{"formula": "amorphous SiO2 with a surface OH concentration of 4.1 × 10¹⁴ cm⁻²", "case": "etch step (*O)3SiCl + HCl(g) → (*O)2SiCl2 + *OH (HCl breaking the Si-O back bond), scission of the 1.64 Å bond at the Si with starting bonds Si-O 1.61, 1.62, 1.64 Å and Si-Cl 2.04 Å, in-plane cell area 1.45 nm²", "xc": "RPBE//r2SCAN+rVV10", "remark": "r2SCAN+rVV10 missed its lab check on barriers; one patch of a glass that a learned potential made; one site of one small amorphous model; the reference surface relaxed to a lower form; the surface is metastable, as it has a lower form", "activation barrier relative to the adsorbed reactants [eV]": 1.41, "energy of the transition state with respect to the infinitely separated reactants [eV]": 1.30, "reverse barrier [eV]": 1.90}
{"formula": "otherwise H-covered Si(001)-2×1", "case": "reaction BCl3(g) → BCl2* + Cl* (dissociative adsorption) at neighbouring atoms of two dimers in one row (bare Si and bare Si), 2.36 nm² cell", "xc": "r2SCAN+rVV10", "remark": "this method missed its lab check on barriers; no saddle was found", "activation barrier relative to the start of the reaction pathway [eV]": 0.00}